Computed values

r2SCAN predicts that Gd3Ru2Ge3 (No. 63) has an average Gd Bader charge of 1.47 e, an average Ru Bader charge of -0.94 e and an average Ge Bader charge of -0.84 e.
r2SCAN gives TaVMn2Fe2Ge2 (No. 115) a magnetization M of 1.05 μ_B/atom.